Calculated properties

| Compound | System | Method | q_Hirshfeld(Ru) in the first reactant [e] | d(C–I) of the reacting bond in the second reactant [Å] | Mayer bond order of the reacting C-I bond in the second reactant | net atomic charge of the reacting C in reactant 2 by Hirshfeld partitioning [e] |
|---|---|---|---|---|---|---|
| vapor-phase oxidative addition of CH3CH2I at the metal center of Ru(dmbd)(CO)2 leading to Ru(C2H5)(dmbd)I(CO)2 | dmbd: 2,3-dimethylbutadiene | ωB97X-D3(BJ) | 0.30 | 2.13 | 1.03 | -0.08 |